First-principles data

| crystal | symmetry | functional | remark | ΔE relative to the Pn-3m configuration [meV atom⁻¹] |
|---|---|---|---|---|
| Au2ZnGa3 | P42/mcm | DFT-r2SCAN | doubtful | 8.033 |